First-principles data

c-indium sesquioxide, P substituting for O, charge +2, spin 1/2, about C1 symmetry by r2SCAN on HSE06 geometries (remark: this charge is never the stable one) => total spin population on the In atoms 0.08 electrons, total spin population on the O atoms 0.34 electrons, total spin population on the P atoms 0.58 electrons
zinc-blende indium(III) phosphide, Na substituting for In, charge -1, spin 1/2, about C3v symmetry by PBEsol on HSE06 geometries => total spin population on the In atoms 0.04 electrons, total spin population on the Na atoms 0.04 electrons, total spin population on the P atoms 0.92 electrons
monoclinic zirconium oxide in #14, In substituting for Zr, charge +1, spin 1, about C1 symmetry by DD-PBE0 on HSE06 geometries (remark: a lower, rearranged state exists) => total spin population on the In atoms 0.00 electrons, total spin population on the O atoms 2.07 electrons, total spin population on the Zr atoms -0.07 electrons